r2SCAN+rVV10 run on isolated Rh adatom at the A-type step (square microfacet) of Zn(0001) (remark: the adatom is metastable, as it's lower once it enters or rearranges the surface; the adatom is partly embedded, or the surface buckles under it) finished: distance to the nearest Zn atom (at the step's foot) = 2.31 Å, Bader charge (at the step's foot) = -0.63 e, magnitude of its Hirshfeld spin moment (at the step's foot) = 0.00 μB